Simulation summary

formula & space group & case & method & remark & result \\
\hline
Mg-La-Sn compound MgLaSn & No. 69 & - & SOGGA11 & - & near-Fermi-level density of states (DOS, window half-width ≈ 0.4 eV) 0.518 states/eV per atom \\
Sc₄CSeS₂ & No. 65 & - & r2SCAN & - & polycrystalline transverse sound velocity 4.420 km s⁻¹; Debye temperature from elastic constants 564.9 K \\
In₄P₂AsSb & No. 156 & (112̄0) facet, 4.3 Å film & PET-OMat-S+D3(BJ) (machine-learned potential) & - & surface formation energy 0.53 J m⁻² \\
Ti7Nb3 & C2/m & (110) surface, 13.0 Å film & r2SCAN & - & near-Fermi-level density of states (DOS, window half-width ≈ 0.2 eV) 1.378 states/eV per atom \\
Cd₃Hg₂Se₅ (cadmium mercury selenide) & No. 160 & - & HSE06 & - & a 4.357 angstrom; c 53.26 angstrom; ρ_calc 6.448 g/cm³; avg. NN distance rNN 2.664 angstrom; smallest interatomic separation 2.661 angstrom \\
Zr-Pd-Zn compound ZrPd₆Zn & No. 123 & Pd(Zn)×, 32-atom cell, from the pure elements & r2SCAN-L & doubtful: it includes the strain energy of another functional's geometry & E_f 1.22 eV \\
CaCu₂Si (calcium copper silicide) & No. 166 & - & PBEsol & - & Debye temperature from elastic constants 371.6 K \\
Li₂CsH₃O₃ & No. 11 & S(O) (site 2 of 3), 1 in 12 & r2SCAN+rVV10 & - & substitution energy 2.32 eV \\